DFT results

Calculations on NiAs-type MoN (space group P63/mmc) (+1% uniaxial strain along [1-100]) with MACE-MPA-0 (machine-learned potential) yield an energy relative to the unstrained cell of 1.570 meV/atom and a uniaxial stress, positive in tension of 5.013 GPa.
Calculations on Hg2Cd4STe5 (space group P3m1, #156) (+1% uniaxial strain along [0001]) with MACE-MPA-0 (machine-learned potential) yield an energy relative to the unstrained cell of 0.534 meV/atom and a uniaxial stress, positive in tension of 0.490 GPa.